Simulation summary

Compound	Space group	Theory	Result
Y$_{5}$Co$_{2}$Ga	I4/mcm	r2SCAN	calculated band gap 0.00 eV
Ti3V3Sb2	Pmm2	r2SCAN	calculated band gap with spin-orbit coupling 0.00 eV
KTl$_{2}$Rh$_{3}$F$_{12}$	R-3m	r2SCAN	calculated least direct gap with spin-orbit coupling 1.38 eV
C$_{14}$H$_{24}$Ag$_{2}$F$_{4}$O$_{4}$S$_{4}$	P-1	r2SCAN+rVV10	mean Bader charge (Ag) 0.50 e; mean Bader charge (H) 0.07 e; mean Bader charge (C) 0.36 e; mean Bader charge (O) -1.25 e; mean Bader charge (S) 0.02 e; mean Bader charge (F) -0.68 e